Calculations on the neutral Se vacancy in WVS3Se (P3m1) (24-atom cell) with PBE+D3(BJ) yield a density of states within about 0.4 eV of the Fermi level of 0.372 states/eV per atom, a spin polarisation near the Fermi level of -25.99 %, a net spin moment of the cell of 3.037 μB and a largest spin moment on one atom of 0.638 μB.